First-principles data

a shorted metal/Ga₀.₆₇Sc₀.₃₃N/metal structure ((0001)-oriented wurtzite film, Hf(0001) electrodes) (8 cation planes thick, ordered alloy with zigzag chains of the rarer cation, hcp Hf strained to fit the film, single domain) was studied in r²SCAN+rVV10 (remark: not checked against measurements; an interface reacted; rough, as the potential in the film isn't linear), where its D-field in the middle of the film equals 119.0 μC cm⁻².